We ran HSE06+D3(BJ) on a 2D sheet of WMo2S6 [Cm, no. 8] (2 layers) (remark: doubtful) and found that its CBM depth below vacuum is 4.2 eV.

We ran rVV10 on a 2D sheet of TaMoSe3Te [Cm, no. 8] (1 layer) and found that its CBM depth below vacuum is 5.1 eV.

When a 2D sheet of Ga4TeS3 [Cm, no. 8] (2 layers) is calculated with SCAN (remark: doubtful), the CBM depth below vacuum is 3.6 eV.

We ran r2SCAN meta-GGA on a ScMoO4F(001) slab [C2/m, no. 12] (14.8 Å film) and found that its CBM depth below vacuum is 5.1 eV.

When the (10-10) surface of LiF2H [R-3m] (4.3 Å film) is calculated with DFT (PBEsol), the CBM depth below vacuum is 1.9 eV.

We ran r2SCAN+rVV10 on the (11-20) surface of PdNiF6 [R-3] (4.9 Å film) and found that its CBM depth below vacuum is 7.4 eV.

When a 2D sheet of Nb2Mo2O11 [R-3m, no. 166] (2 layers) is calculated with optB86b-vdW, the CBM depth below vacuum is 6.5 eV.

When a SrO2(100) slab [Immm, no. 71] (10.5 Å film) is calculated with r2SCAN+D3(BJ)-ATM, the CBM depth below vacuum is 1.3 eV.

We ran DFT-LDA on a tetragonal YNbO4(001) slab (5.4 Å film) and found that its CBM depth below vacuum is 3.3 eV.

When a Cs2LiSb(010) slab [Cmcm, no. 63] (13.1 Å film) is calculated with HSE06 hybrid DFT, the CBM depth below vacuum is 2.3 eV.

When a CsHgBrI2(010) slab [P21/m, no. 11] (10.1 Å film) is calculated with DFT-LDA, the CBM depth below vacuum is 4.1 eV.

We ran DFT-LDA on the (11-20) surface of BeHgS2 [R3m] (9.3 Å film) and found that its CBM depth below vacuum is 4.5 eV.

We ran r2SCAN meta-GGA on a neutral Si vacancy (V_Si) in a sheet of SiAsS (36-atom cell) and found that its CBM depth below vacuum is 5.3 eV.

When a (100) slab of baryte (BaSO4) (13.3 Å film) is calculated with HSE12+SOC, the CBM depth below vacuum is 0.5 eV.

When the (110) surface of Ag2HgGeS2Te2 [Fmm2] (12.0 Å film) is calculated with HSE12 (remark: doubtful: this k-mesh is coarse for a metal), the CBM depth below vacuum is 4.0 eV.

We ran mBEEF on an InGaWO6(100) slab [P-421m, no. 113] (7.0 Å film) (remark: doubtful: the cells may differ in a second way, such as a distortion that only some of them made, so their differences needn't come from the stated change) and found that its CBM depth below vacuum is 5.3 eV.

When a 2D sheet of Ti2TeSe6 [C2/m, no. 12] (1 layer) is calculated with HSE12, the CBM depth below vacuum is 4.8 eV.

When a HgAsP(11-20) slab [P3m1, no. 156] (7.0 Å film) is calculated with DFT (PBEsol), the CBM depth below vacuum is 4.5 eV.

When a 2D sheet of HPbOI [C2/m, no. 12] (1 layer) is calculated with HISS, the CBM depth below vacuum is 2.8 eV.

We ran HSE06+D3 on a 2D sheet of PtSSe [C2/m, no. 12] (1 layer) and found that its CBM depth below vacuum is 4.2 eV.

When a (001) film of CaO2 (about 14 Å thick, with Sr for the outermost Ca) is calculated with r2SCAN meta-GGA, the CBM depth below vacuum is 0.7 eV.

When a NaBC(11-20) slab [P63/mmc, no. 194] (5.6 Å film) is calculated with HSE06 hybrid DFT, the CBM depth below vacuum is 1.5 eV.

We ran DFT-LDA on a KBiSSe(11-20) slab [R3m, no. 160] (10.4 Å film) and found that its CBM depth below vacuum is 3.4 eV.

We ran HISS on a 2D sheet of As2Se3 and found that its CBM depth below vacuum is 4.5 eV.